Calculated properties

| crystal | system | method | remark | thermochemical threshold energy at 0 K [eV] |
|---|---|---|---|---|
| gas-phase dissociative ionization e⁻ + GeH(NMe2)2 → Ge(NMe2)2 + H⁺ + 2 e⁻ | - | CCSD(T)//ωB97X-D3(BJ) | not checked against measurements | 14.88 |
| gas-phase dissociative ionization e⁻ + CoFCl(tmeda) → CoF(tmeda) + Cl⁺ + 2 e⁻ | tmeda: tetramethylethylenediamine | B2GP-PLYP-D3(BJ)//ωB97X-D3(BJ) | not checked against measurements; spin-contaminated | 17.65 |
| gas-phase negative ion formation via e⁻ + In(SiCl3)Cl2 → In(SiCl3)Cl⁻ + Cl | - | CCSD(T)//ωB97X-D3(BJ) | not checked against measurements | 0.52 |
| gas-phase dissociative electron attachment e⁻ + SeH(hmds) → Se(hmds) + H⁻ | hmds: bis(trimethylsilyl)amido | B2GP-PLYP-D3(BJ)//ωB97X-D3(BJ) | not checked against measurements | 2.20 |
| the gas-phase dissociative ionization e⁻ + SiCl2(thf) → SiCl(thf)⁺ + Cl + 2 e⁻ | thf: tetrahydrofuran | CCSD(T)//ωB97X-D3(BJ) | not checked against measurements | 10.00 |
| gas-phase dissociative electron attachment e⁻ + NbF5(NCMe) → NbF5⁻ + MeCN | NCMe: acetonitrile | r²SCAN-D4//ωB97X-D3(BJ) | not checked against measurements | -0.69 |
| the gas-phase dissociative ionization e⁻ + Te(tBu)Cl → TeCl⁺ + tBu + 2 e⁻ | - | PBE0-D3(BJ)//ωB97X-D3(BJ) | not checked against measurements | 10.82 |
| the gas-phase dissociative electron attachment e⁻ + Y(NCO)3 → Y(NCO)2⁻ + NCO | - | CCSD(T)//ωB97X-D3(BJ) | not checked against measurements | 3.55 |
| gas-phase ion-pair formation e⁻ + Co(CO)(NO)(py) → Co(CO)(py)⁺ + NO⁻ + e⁻ | py: pyridine | ωB97M-V//ωB97X-D3(BJ) | not checked against measurements; spin-contaminated | 6.86 |
| gas-phase dissociative electron attachment e⁻ + NbCl5(OMe2) → NbCl4(OMe2) + Cl⁻ | - | B2GP-PLYP-D3(BJ)//ωB97X-D3(BJ) | not checked against measurements | -0.52 |
| the gas-phase dissociative electron attachment e⁻ + MnCp(CO)2(NCMe) → MnCp(CO)(NCMe)⁻ (rearranged) + CO | NCMe: acetonitrile | B2GP-PLYP-D3(BJ)//ωB97X-D3(BJ) | not checked against measurements; the double hybrid and the other functionals disagree; a ground state's spin is unsure | 2.36 |
| gas-phase ion-pair formation e⁻ + YCl2(NHtBu) → YCl(NHtBu)⁺ (rearranged) + Cl⁻ + e⁻ | - | r²SCAN-D4//ωB97X-D3(BJ) | not checked against measurements | 7.31 |
| the gas-phase ion-pair formation e⁻ + MnCp(C2H4)(CO)2 → Mn(C2H4)(CO)2⁺ + Cp⁻ + e⁻ | - | B2GP-PLYP-D3(BJ)//ωB97X-D3(BJ) | not checked against measurements; the double hybrid and the other functionals disagree | 9.66 |